Computed values

## monoclinic hafnium dioxide (space group P21/c), Ti_Hf defect, neutral, 1e20 defects/cm³, averaged over directions
PBEsol (partly with r2SCAN force constants) + T-matrix and Boltzmann transport results
remark: the same calculation in r2SCAN missed its lab check; the host's anharmonic force constants fit less well than usual
lattice thermal conductivity κL at 300 K for a boundary mean free path of 20 nm: 5.05 W/m-K
lattice thermal conductivity κL at 300 K for a boundary mean free path of 100 nm: 7.88 W/m-K
lattice thermal conductivity κL at 300 K for a boundary mean free path of 1000 nm: 11.0 W/m-K

## elemental silicon-I, N_Si defect, neutral, 1 unpaired electron, N relaxed off the site, 1e20 defects/cm³
r2SCAN + T-matrix and Boltzmann transport results
remark: this method missed its lab check; leaves out scattering by the defect's spin or reorientation
LTC at 300 K with the defect modelled solely by its mass difference ΔM: 149 W/m-K
phonon thermal conductivity at 300 K with defect-induced force-constant changes but no mass difference: 87.2 W/m-K

## beta-trisilicon tetranitride, nitrogen monovacancy (V_N), 2c (on the threefold axis) N site, charge +1, no free-carrier scattering, 1e20 defects/cm³, averaged over directions
HSE06 (partly with r2SCAN force constants) + T-matrix and Boltzmann transport results
remark: the same calculation in r2SCAN missed its lab check on dopants that give free carriers; the defect's scattering is probably a little low; this method makes the pure crystal's conductivity far too high; a lower structure may have been missed; this charge state may not be the stable one
lattice thermal conductivity κL at 300 K for a boundary mean free path of 20 nm: 18.9 W/m-K
lattice thermal conductivity κL at 300 K for a boundary mean free path of 100 nm: 38.1 W/m-K
lattice thermal conductivity κL at 300 K for a boundary mean free path of 1000 nm: 68.0 W/m-K

## 2H-aluminium nitride, H_N defect, charge +2, no free-carrier scattering, 1e20 defects/cm³, averaged over directions
HSE06 (partly with r2SCAN force constants) + T-matrix and Boltzmann transport results
remark: the same calculation in r2SCAN missed its lab check on dopants that give free carriers
LTC at 300 K with the defect modelled solely by its mass difference ΔM: 321 W/m-K

## 4H-carborundum, Gd_Si defect, 4H polytype, quasi-cubic (k) Si site, charge -1, no free-carrier scattering, 1e20 defects/cm³, averaged over directions
PBEsol (partly with r2SCAN force constants) + T-matrix and Boltzmann transport results
remark: the same calculation in r2SCAN missed its lab check on dopants that give free carriers; from a small supercell, whose images affect the defect strongly
LTC at 300 K with the defect modelled solely by its mass difference ΔM: 143 W/m-K

## zincblende aluminum monophosphide, Sb_Al defect, charge +2, no free-carrier scattering, 1e20 defects/cm³
PBEsol (partly with r2SCAN force constants) + T-matrix and Boltzmann transport results
remark: the same calculation in r2SCAN missed its lab check on dopants that give free carriers; the defect's scattering is probably a little low
phonon thermal conductivity at 300 K with defect-induced force-constant changes but no mass difference: 69.0 W/m-K

## periclase (magnesium monoxide), Pt_Mg defect, charge +2, no free-carrier scattering, 1e20 defects/cm³
PBEsol (partly with r2SCAN force constants) + T-matrix and Boltzmann transport results
remark: the same calculation in r2SCAN missed its lab check on dopants that give free carriers; the defect's scattering is probably a little low
phonon thermal conductivity at 300 K with defect-induced force-constant changes but no mass difference: 47.4 W/m-K

## zincblende gallium monophosphide, As_P defect, neutral
HSE06 (partly with r2SCAN force constants) + T-matrix and Boltzmann transport results
remark: the same calculation in r2SCAN missed its lab check
lattice thermal conductivity (LTC) with 1 × 10^17 defects/cm^3 at T = 300 K: 114 W/m-K
lattice thermal conductivity κL (300 K, 1e18 defects/cm³): 113 W/m-K
lattice thermal conductivity (LTC) with 1 × 10^19 defects/cm^3 at T = 300 K: 105 W/m-K
κL at 300 K with 1 × 10²⁰ defects/cm³: 71.5 W/m-K
lattice part of the thermal conductivity at 300 K with 1 × 10²¹ defects per cm³: 33.5 W/m-K

## zincblende boron monophosphide (space group F-43m), Sb_B defect, neutral, 1e20 defects/cm³
HSE06 (partly with r2SCAN force constants) + T-matrix and Boltzmann transport results
remark: the same calculation in r2SCAN missed its lab check; rough, as its electronic state depends on the k-points
lattice thermal conductivity κL at 300 K for a boundary mean free path of 20 nm: 26.7 W/m-K
lattice thermal conductivity κL at 300 K for a boundary mean free path of 100 nm: 57.8 W/m-K
lattice thermal conductivity κL at 300 K for a boundary mean free path of 1000 nm: 91.1 W/m-K

## monoclinic gallia, Mg_Ga defect, octahedral Ga site, charge -1, no free-carrier scattering, averaged over directions
HSE06 (partly with r2SCAN force constants) + T-matrix and Boltzmann transport results
remark: the same calculation in r2SCAN missed its lab check on dopants that give free carriers; the defect's scattering is probably a little low
lattice thermal conductivity (LTC) with 1 × 10^17 defects/cm^3 at T = 300 K: 16.2 W/m-K
lattice thermal conductivity κL (300 K, 1e18 defects/cm³): 16.2 W/m-K
lattice thermal conductivity (LTC) with 1 × 10^19 defects/cm^3 at T = 300 K: 16.2 W/m-K
κL at 300 K with 1 × 10²⁰ defects/cm³: 15.6 W/m-K
lattice part of the thermal conductivity at 300 K with 1 × 10²¹ defects per cm³: 12.5 W/m-K

## bixbyite indium sesquioxide, Al_In defect, S6-symmetric In site, charge +2, no free-carrier scattering
HSE06 (partly with r2SCAN force constants) + T-matrix and Boltzmann transport results
remark: the same calculation in r2SCAN missed its lab check on dopants that give free carriers; the defect's scattering is probably a little low; rough, as an atom is too loosely held to be harmonic
lattice thermal conductivity (LTC) with 1 × 10^17 defects/cm^3 at T = 300 K: 12.7 W/m-K
lattice thermal conductivity κL (300 K, 1e18 defects/cm³): 12.5 W/m-K
lattice thermal conductivity (LTC) with 1 × 10^19 defects/cm^3 at T = 300 K: 11.2 W/m-K
κL at 300 K with 1 × 10²⁰ defects/cm³: 7.41 W/m-K

## zinc-blende AlAs (space group F-43m), Se on As's site, charge +1, no free-carrier scattering, 1e20 defects/cm³
HSE06 (partly with r2SCAN force constants) + T-matrix and Boltzmann transport results
remark: the same calculation in r2SCAN missed its lab check on dopants that give free carriers; the defect's scattering is probably a little low; the change in the bonds probably reaches beyond the atoms calculated
lattice thermal conductivity κL at 300 K for a boundary mean free path of 20 nm: 8.90 W/m-K
lattice thermal conductivity κL at 300 K for a boundary mean free path of 100 nm: 25.2 W/m-K
lattice thermal conductivity κL at 300 K for a boundary mean free path of 1000 nm: 60.2 W/m-K

## zincblende Ge0.5Si0.5, W_i defect, ordered model, neutral, 1e20 defects/cm³
HSE06 (partly with r2SCAN force constants) + T-matrix and Boltzmann transport results
remark: the same calculation in r2SCAN missed its lab check; from a small supercell, whose images affect the defect strongly; the real, disordered material conducts heat much less well
lattice thermal conductivity κL at 300 K for a boundary mean free path of 20 nm: 6.45 W/m-K
lattice thermal conductivity κL at 300 K for a boundary mean free path of 100 nm: 11.2 W/m-K
lattice thermal conductivity κL at 300 K for a boundary mean free path of 1000 nm: 18.3 W/m-K

## rutile tin(IV) oxide (space group P42/mnm), Au_Sn defect, charge +1, no free-carrier scattering, 1e20 defects/cm³, averaged over directions
PBEsol (partly with r2SCAN force constants) + T-matrix and Boltzmann transport results
remark: the same calculation in r2SCAN missed its lab check on dopants that give free carriers; the defect's scattering is probably a little low
lattice thermal conductivity κL at 300 K for a boundary mean free path of 20 nm: 9.67 W/m-K
lattice thermal conductivity κL at 300 K for a boundary mean free path of 100 nm: 17.3 W/m-K
lattice thermal conductivity κL at 300 K for a boundary mean free path of 1000 nm: 26.1 W/m-K

## IGZO (space group R3m), Fe_Ga defect, ordered model, neutral, 5 unpaired electrons, 1e20 defects/cm³
PBEsol (partly with r2SCAN force constants) + T-matrix and Boltzmann transport results
remark: the same calculation in r2SCAN missed its lab check; leaves out scattering by the defect's spin or reorientation; the real, disordered material conducts heat much less well
lattice thermal conductivity perpendicular to the c axis at 300 K: 25.3 W/m-K
lattice thermal conductivity along the c axis at 300 K: 18.5 W/m-K

## α-aluminium oxide, oxygen monovacancy (V_O), charge +2, no free-carrier scattering, 1e20 defects/cm³, averaged over directions
PBEsol (partly with r2SCAN force constants) + T-matrix and Boltzmann transport results
remark: the same calculation in r2SCAN missed its lab check on dopants that give free carriers; the defect's scattering is probably a little low; a lower structure may have been missed; this charge state may not be the stable one
lattice thermal conductivity κL at 300 K for a boundary mean free path of 20 nm: 10.8 W/m-K
lattice thermal conductivity κL at 300 K for a boundary mean free path of 100 nm: 17.3 W/m-K
lattice thermal conductivity κL at 300 K for a boundary mean free path of 1000 nm: 25.3 W/m-K

## wurtzite zinc monoxide, zinc monovacancy (V_Zn), charge -2, no free-carrier scattering, 1e20 defects/cm³
PBEsol (partly with r2SCAN force constants) + T-matrix and Boltzmann transport results
remark: the same calculation in r2SCAN missed its lab check on dopants that give free carriers; the defect's scattering is probably a little low; a lower structure may have been missed; this charge state may not be the stable one; rough, as an atom is too loosely held to be harmonic
lattice thermal conductivity perpendicular to the c axis at 300 K: 19.9 W/m-K
lattice thermal conductivity along the c axis at 300 K: 24.3 W/m-K

## C (space group Fd-3m), interstitial Mg, neutral, 1e20 defects/cm³
r2SCAN + T-matrix and Boltzmann transport results
remark: this method missed its lab check
LTC at 300 K with the defect modelled as massless and altering only the interatomic force constants: 524 W/m-K

## zincblende gallium monoarsenide, Cl_As defect, charge +2, no free-carrier scattering, 1e20 defects/cm³
PBEsol (partly with r2SCAN force constants) + T-matrix and Boltzmann transport results
remark: the same calculation in r2SCAN missed its lab check on dopants that give free carriers; the defect's scattering is probably a little low
phonon thermal conductivity at 300 K with defect-induced force-constant changes but no mass difference: 18.4 W/m-K

## diamond-cubic Ge (space group Fd-3m), Ga on Ge's site, charge -1, no free-carrier scattering
PBEsol (partly with r2SCAN force constants) + T-matrix and Boltzmann transport results
remark: the same calculation in r2SCAN missed its lab check on dopants that give free carriers; the host's gap nearly or wholly closes in this functional
lattice thermal conductivity (LTC) with 1 × 10^17 defects/cm^3 at T = 300 K: 49.9 W/m-K
lattice thermal conductivity κL (300 K, 1e18 defects/cm³): 49.9 W/m-K
lattice thermal conductivity (LTC) with 1 × 10^19 defects/cm^3 at T = 300 K: 49.6 W/m-K
κL at 300 K with 1 × 10²⁰ defects/cm³: 46.9 W/m-K
lattice part of the thermal conductivity at 300 K with 1 × 10²¹ defects per cm³: 35.8 W/m-K

## ZB indium monophosphide, Au_In defect, neutral, 2 unpaired electrons
PBEsol (partly with r2SCAN force constants) + T-matrix and Boltzmann transport results
remark: the same calculation in r2SCAN missed its lab check; leaves out scattering by the defect's spin or reorientation; rough, as it's largely extrapolated to long waves; from a small supercell, whose images affect the defect strongly; sensitive to a small gap between the defect's levels
lattice part of the thermal conductivity at 300 K with 1 × 10²¹ defects per cm³: 4.66 W/m-K

## wurtzite gallium mononitride (space group P63mc), Be_Ga defect, charge -1, no free-carrier scattering, 1e20 defects/cm³
r2SCAN + T-matrix and Boltzmann transport results
remark: this method missed its lab check on dopants that give free carriers; the defect's scattering is probably a little low
lattice thermal conductivity perpendicular to the c axis at 300 K: 160 W/m-K
lattice thermal conductivity along the c axis at 300 K: 156 W/m-K

## zincblende aluminium antimonide
r2SCAN + Boltzmann transport (3- and 4-phonon scattering) results
remark: only informally compared with measurements
lattice thermal conductivity at 300 K without isotope scattering: 66.4 W/m-K